At the r²SCAN level, the point defect I_i in Zr5N6 (C2/m, No. 12) shows a ΔV on adding one I atom of 19.9 Å^3 and a total magnetic moment of the cell with one extra I atom relative to the pristine cell of 0.00 μB.